Computed values

Compound; Space group; Case; Method; Lowest optical phonon at the zone centre (negative if imaginary) [cm⁻¹]
hexagonal Ge3Si; P-6m2; +1.5% uniaxial strain along [0001]; DFT (LDA); 52.14
tetragonal In2GaPAs2; I-4m2; -; DFT-PBE; 56.95